{"formula": "Li2NiBr5", "sg": "Cm", "case": "-1.6% biaxial strain in the (010) plane", "xc": "HSE12", "net spin moment [μB per atom]": 0.00}
{"formula": "orthorhombic Au2NiCo3Mn2N", "sg": "Fmm2, No. 42", "xc": "HSEsol", "net spin moment [μB per atom]": 1.60}